Computed values

Formula & Space group & Case & Theory & Remark & Result \\
\hline
zinc indium gallium oxide (ZnInGaO4) & R3m, #160 & As_Zn defect, ordered approximant, +1 charged defect, excl. free-carrier scattering, directional avg. & r2SCAN + T-matrix and Boltzmann transport & this method missed its lab check on dopants that give free carriers; the defect's scattering is probably a little low; the real, disordered material conducts heat much less well & threshold defect concentration (lowering the lattice thermal conductivity at 300 K by 10%) 1.8e+19 cm⁻³; threshold defect concentration (lowering the lattice thermal conductivity at 300 K by 50%) 3.9e+20 cm⁻³ \\
3C-GaP & - & Sn_Ga defect, charge state +1, free-carrier scattering neglected & HSE06 (partly with r2SCAN force constants) + T-matrix and Boltzmann transport & the same calculation in r2SCAN missed its lab check on dopants that give free carriers; the defect's scattering is probably a little low & threshold defect concentration (lowering the lattice thermal conductivity at 300 K by 10%) 8.1e+18 cm⁻³; threshold defect concentration (lowering the lattice thermal conductivity at 300 K by 50%) 1.3e+20 cm⁻³ \\
cubic BN & - & As_i defect, charge state +3, free-carrier scattering neglected & PBEsol (partly with r2SCAN force constants) + T-matrix and Boltzmann transport & the same calculation in r2SCAN missed its lab check on dopants that give free carriers; the defect's scattering is probably a little low & threshold defect concentration (lowering the lattice thermal conductivity at 300 K by 10%) 1.4e+18 cm⁻³; threshold defect concentration (lowering the lattice thermal conductivity at 300 K by 50%) 2.3e+19 cm⁻³ \\
3C-SiC & F-43m & Cd on Si's site, charge -2, no free-carrier scattering & PBEsol (partly with r2SCAN force constants) + T-matrix and Boltzmann transport & the same calculation in r2SCAN missed its lab check on dopants that give free carriers; the defect's scattering is probably a little low; may not be converged in the phonon mesh; from a small supercell, whose images affect the defect strongly & threshold defect concentration (lowering the lattice thermal conductivity at 300 K by 10%) 1.7e+18 cm⁻³; threshold defect concentration (lowering the lattice thermal conductivity at 300 K by 50%) 5.1e+19 cm⁻³ \\
bixbyite In2O3 & - & Zr_In defect, indium site of C2 point symmetry, charge q = +1, scattering from mobile carriers omitted & PBEsol (partly with r2SCAN force constants) + T-matrix and Boltzmann transport & the same calculation in r2SCAN missed its lab check on dopants that give free carriers; the defect's scattering is probably a little low & threshold defect concentration (lowering the lattice thermal conductivity at 300 K by 10%) 4.9e+20 cm⁻³ \\
β-Ga2O3 & - & H_O defect, threefold-coordinated O site with two tetrahedral Ga neighbors, +1 charge state, free-carrier scattering neglected, directionally averaged & PBEsol (partly with r2SCAN force constants) + T-matrix and Boltzmann transport & the same calculation in r2SCAN missed its lab check on dopants that give free carriers; the defect's scattering is probably a little low & threshold defect concentration (lowering the lattice thermal conductivity at 300 K by 10%) 1.1e+20 cm⁻³ \\
tetragonal rutile SnO2 & - & C_Sn defect, q = 0, C displaced into an interstitial–vacancy-like geometry, isotropic average & PBEsol (partly with r2SCAN force constants) + T-matrix and Boltzmann transport & the same calculation in r2SCAN missed its lab check & threshold defect concentration (lowering the lattice thermal conductivity at 300 K by 10%) 8.1e+18 cm⁻³; threshold defect concentration (lowering the lattice thermal conductivity at 300 K by 50%) 1.1e+20 cm⁻³ \\
zinc-blende CdTe & F-43m & Zn on Cd's site, neutral & r2SCAN + T-matrix and Boltzmann transport & this method missed its lab check; a lower structure may have been missed; this charge state may not be the stable one & threshold defect concentration (lowering the lattice thermal conductivity at 300 K by 10%) 1.2e+20 cm⁻³ \\
B1 MgO & - & Ti_Mg defect, charge state +2, free-carrier scattering neglected & r2SCAN + T-matrix and Boltzmann transport & this method missed its lab check on dopants that give free carriers; the defect's scattering is probably a little low & threshold defect concentration (lowering the lattice thermal conductivity at 300 K by 10%) 4.8e+19 cm⁻³; threshold defect concentration (lowering the lattice thermal conductivity at 300 K by 50%) 9.5e+20 cm⁻³ \\
zinc-blende BP & F-43m & vacancy on P's site, charge +1, no free-carrier scattering & PBEsol (partly with r2SCAN force constants) + T-matrix and Boltzmann transport & the same calculation in r2SCAN missed its lab check on dopants that give free carriers; from a small supercell, whose images affect the defect strongly; a lower structure may have been missed; this charge state may not be the stable one & threshold defect concentration (lowering the lattice thermal conductivity at 300 K by 10%) 1.8e+18 cm⁻³; threshold defect concentration (lowering the lattice thermal conductivity at 300 K by 50%) 2.6e+19 cm⁻³ \\
zinc-blende GaAs & F-43m & Cr on Ga's site, charge -1, 4 unpaired electrons, no free-carrier scattering & r2SCAN + T-matrix and Boltzmann transport & this method missed its lab check on dopants that give free carriers; the defect's scattering is probably a little low; leaves out scattering by the defect's spin or reorientation; rough, as its electronic state depends on the k-points; sensitive to a small gap between the defect's levels & threshold defect concentration (lowering the lattice thermal conductivity at 300 K by 10%) 1.4e+18 cm⁻³; threshold defect concentration (lowering the lattice thermal conductivity at 300 K by 50%) 4.3e+19 cm⁻³ \\
cubic BAs & F-43m & Al on B's site, neutral & HSE06 (partly with r2SCAN force constants) + T-matrix and Boltzmann transport & the same calculation in r2SCAN missed its lab check & threshold defect concentration (lowering the lattice thermal conductivity at 300 K by 10%) 5.2e+17 cm⁻³; threshold defect concentration (lowering the lattice thermal conductivity at 300 K by 50%) 6.2e+18 cm⁻³ \\
c-Si & - & Cu_i defect, charge state +1, free-carrier scattering neglected & PBEsol (partly with r2SCAN force constants) + T-matrix and Boltzmann transport & the same calculation in r2SCAN missed its lab check on dopants that give free carriers & threshold defect concentration (lowering the lattice thermal conductivity at 300 K by 10%) 3.5e+18 cm⁻³; threshold defect concentration (lowering the lattice thermal conductivity at 300 K by 50%) 1e+20 cm⁻³ \\
aluminum antimonide (AlSb) & F-43m, #216 & O_Sb defect, -1 charge state, O displaced from the lattice site on relaxation, without phonon–carrier scattering & HSE06 (partly with r2SCAN force constants) + T-matrix and Boltzmann transport & the same calculation in r2SCAN missed its lab check on dopants that give free carriers; the defect's scattering is probably a little low & threshold defect concentration (lowering the lattice thermal conductivity at 300 K by 10%) 1e+18 cm⁻³; threshold defect concentration (lowering the lattice thermal conductivity at 300 K by 50%) 1.3e+19 cm⁻³ \\
cubic diamond (C) & - & Mg_C defect, charge state -2, free-carrier scattering neglected & HSE06 (partly with r2SCAN force constants) + T-matrix and Boltzmann transport & the same calculation in r2SCAN missed its lab check on dopants that give free carriers; from a small supercell, whose images affect the defect strongly & threshold defect concentration (lowering the lattice thermal conductivity at 300 K by 10%) 1.5e+18 cm⁻³; threshold defect concentration (lowering the lattice thermal conductivity at 300 K by 50%) 2.3e+19 cm⁻³ \\
wurtzite AlN & P63mc & interstitial H, charge +1, no free-carrier scattering, averaged over directions & HSE06 (partly with r2SCAN force constants) + T-matrix and Boltzmann transport & the same calculation in r2SCAN missed its lab check on dopants that give free carriers; the defect's scattering is probably a little low; rough, as an atom is too loosely held to be harmonic & threshold defect concentration (lowering the lattice thermal conductivity at 300 K by 10%) 2.3e+18 cm⁻³; threshold defect concentration (lowering the lattice thermal conductivity at 300 K by 50%) 5.3e+19 cm⁻³ \\
zinc-blende Ge0.5Si0.5 & - & Hf_Ge defect, ordered cell, q = 0, Hf relaxed off-site & r2SCAN + T-matrix and Boltzmann transport & this method missed its lab check; the real, disordered material conducts heat much less well & threshold defect concentration (lowering the lattice thermal conductivity at 300 K by 10%) 7.9e+17 cm⁻³; threshold defect concentration (lowering the lattice thermal conductivity at 300 K by 50%) 1.4e+19 cm⁻³ \\
rutile GeO2 & P4_2/mnm, #136 & C_O defect, neutral charge state, isotropic average & PBEsol (partly with r2SCAN force constants) + T-matrix and Boltzmann transport & the same calculation in r2SCAN missed its lab check; the change in the bonds probably reaches beyond the atoms calculated & threshold defect concentration (lowering the lattice thermal conductivity at 300 K by 10%) 6e+19 cm⁻³; threshold defect concentration (lowering the lattice thermal conductivity at 300 K by 50%) 9.3e+20 cm⁻³ \\
Ge-I & - & Ru_Ge defect, electrically neutral & r2SCAN + T-matrix and Boltzmann transport & this method missed its lab check & threshold defect concentration (lowering the lattice thermal conductivity at 300 K by 10%) 4.1e+19 cm⁻³; threshold defect concentration (lowering the lattice thermal conductivity at 300 K by 50%) 8.3e+20 cm⁻³ \\
wurtzite GaN & - & Na_Ga defect, q = -2, w/o free-carrier scattering, directional avg. & r2SCAN + T-matrix and Boltzmann transport & this method missed its lab check on dopants that give free carriers; the defect's scattering is probably a little low & threshold defect concentration (lowering the lattice thermal conductivity at 300 K by 10%) 1e+19 cm⁻³; threshold defect concentration (lowering the lattice thermal conductivity at 300 K by 50%) 1.3e+20 cm⁻³ \\
corundum (Al2O3) & - & Cl_O defect, q = +1, w/o free-carrier scattering, directional avg. & PBEsol (partly with r2SCAN force constants) + T-matrix and Boltzmann transport & the same calculation in r2SCAN missed its lab check on dopants that give free carriers; the defect's scattering is probably a little low & threshold defect concentration (lowering the lattice thermal conductivity at 300 K by 10%) 6.5e+19 cm⁻³ \\